Calculated properties

amorphous Al2O3 on β-Ga2O3(-201), Ga atom (bonded to 1 H at 1.75 Å and 3 O at 1.79 to 1.83 Å; bonded to the added H; 0.5 Å into the β-Ga2O3 from the interface) at an O vacancy with added 2 H (charge +2; 2.4 Å into the β-Ga2O3 from the interface) in a stack / r2SCAN ΔSCF on HSE06 geometries (remark: atoms' shifts narrowly missed their lab check; one small model of the interface; the glass has partly ordered) / core-level Ga 2p binding-energy shift (relative to the mean line inside the β-Ga2O3 without the defect) 0.84 eV
ZrS2 (P-3m1), decohesion between adjacent (10-10) planes, 1T, stepped cut, 3.68 × 11.71 Å cell / r2SCAN+rVV10 (remark: not checked against measurements) / relaxed work of separation (both faces together, for the lowest structure found in r2SCAN+rVV10) 1.318 J/m²
w-AlN, phosphorus on the nitrogen site (P_N), spin magnetic moments of 0 and 1 μB in charge states +4 and +3, respectively / DFT-HSE06 (remark: it has rearranged away from the named sites; the same atoms are lower as another defect; an unsure charge correction) / transition level above valence band (+4/+3) 0.09 eV / transition level below conduction band (+4/+3) 5.50 eV
aqueous cleavage of the Si-O bond of Si(OH)3-OC2H5 (a cluster model of deposited SiO2) by HF with H3O⁺, associative reaction path, 1 M etchant as a preformed complex, 3 added explicit waters / LC-ωPBE-D3(BJ)/SMD//B3LYP-D4 (remark: this method missed its lab check) / Gibbs energy barrier at 25 °C (largest rise from the reactants or any minimum reached first) 64.7 kJ/mol / log10 of the Eyring rate per bond in s⁻¹ (25 °C, 1 mol/L of preassociated etchant) 1.5
reaction Ru(Me-amd)2(CO)2* → Ru(CH3NC(CH3)NCH2)(Me-amd)(CO)2* + H* on Al-terminated RuAl(100) precovered with 1.9 Me-amd per nm², 1.61 nm² cell, Me-amd: N,N'-dimethylacetamidinate / optB88-vdW//rev-vdW-DF2 (remark: the same calculation in rev-vdW-DF2 missed its lab check on clean surfaces' barriers; it binds differently on the clean surface) / energy of the transition state less that on the clean surface, both relative to the gas -0.21 eV
HfSi2 (Cmcm), unsupported 1.18-nm-thick nanosheet with (110) faces, made, 20 atomic planes, both surfaces truncated at the Si plane 0.38 Å above the next Si plane, current in the [1-10] direction at 300 K / RPBE on rescaled r2SCAN geometries (remark: not checked against measurements) / ballistic conductance per width (Fermi level shifted by -0.2 eV) 3.37 G₀/nm / ballistic conductance per width (Fermi level shifted by -0.1 eV) 3.16 G₀/nm / ballistic conductance per width (Fermi level shifted by +0.1 eV) 3.80 G₀/nm / ballistic conductance per width (Fermi level shifted by +0.2 eV) 3.47 G₀/nm
In-Ga-Zn oxide (amorphous, 1:3:6 metal atomic ratio), O atom (bonded to 1 In, 1 Ga and 1 Zn; 2.47 Å from the defect) at interstitial H (charge -1; as H on metal; nearest metals Zn at 1.6 Å, In at 2.2 Å, Zn at 2.6 Å, Ga at 2.7 Å and Ga at 3.1 Å) / DFT-r2SCAN (remark: not checked against measurements; a learned potential made the glass; usually not the lowest form at this charge; includes a lasting rearrangement of the glass; without the cell's charged background, about 0.2 eV higher per unit of positive charge; with the core hole its sign may differ) / initial-state O 1s binding-energy shift (relative to its element's mean in the defect-free film) -0.20 eV / initial-state O 1s binding-energy shift (relative to the same atom without the defect) -0.05 eV
rock-salt MgO, gallium-vacancy pair (Ga_Mg–Va_O), charge +1, atom: O with 5 Mg at 2.09 to 2.12 Å and 1 Ga at 2.13 Å, 2.1 Å from the defect / HSE06 ΔSCF on r2SCAN geometries (remark: such values missed their lab check) / core-level O 1s binding-energy shift (relative to the perfect crystal) 0.33 eV
monoclinic ZrO2 (P21/c), Cl on O's site next to Y on Zr's site, in its lowest form at each charge / DFT-r2SCAN (remark: the supercell may bias an open shell's anisotropy; unreliable, as a carrier is only weakly bound; not checked against measurements) / lowest principal value of the elastic dipole (positive if it expands the crystal) (charge -1, Fermi level at the valence band top) 6.1 eV / middle principal value of the elastic dipole (positive if it expands the crystal) (charge -1, Fermi level at the valence band top) 16.2 eV / highest principal value of the elastic dipole (positive if it expands the crystal) (charge -1, Fermi level at the valence band top) 27.5 eV
zinc-blende SiGe, mercury on the silicon site (Hg_Si), an ordered alloy, charge 0, spin 1, about C3v symmetry, nucleus: Ge with 3 Si at 2.37 Å and 1 Hg at 2.49 Å, 4.23 Å from the atom with the most spin / DD-PBE0 on HSE06 geometries (remark: the ground state is unsure; the isotropic part lacks core polarization) / isotropic ⁷³Ge hyperfine coupling a 4.58 MHz / axial ⁷³Ge hyperfine coupling b (A∥ = a + 2b) 0.42 MHz
reaction SiH2I2* → SiHI2* + H* on Si-terminated IrSi(011) (axes b < a < c) precovered with 4.4 PF3 per nm², A = 1.57 nm² / rev-vdW-DF2 (remark: not checked against measurements; an adsorbed state may be short-lived) / reaction energy (each species adsorbed separately) 0.01 eV
In-Ga-Zn oxide (amorphous, 1:4:1 metal atomic ratio), In atom (bonded to 5 O and 1 H; to 6 O without the defect; 2.02 Å from the defect) at an O vacancy holding one H (charge -1; as H on metal; the missing O was bonded to 1 In, 1 Ga and 1 Zn; nearest metals Ga at 1.7 Å, In at 2.0 Å, Zn at 2.2 Å, Ga at 3.2 Å and Ga at 3.7 Å) / DFT-r2SCAN (remark: not checked against measurements; a learned potential made the glass; metals trap two of the electrons, and in HSE06 such forms are almost never as stable as charge +1; without the cell's charged background, about 0.2 eV higher per unit of positive charge; with the core hole its sign may differ) / initial-state In 1s binding-energy shift (relative to its element's mean in the defect-free film) 0.53 eV / initial-state In 1s binding-energy shift (relative to the same atom without the defect) 0.51 eV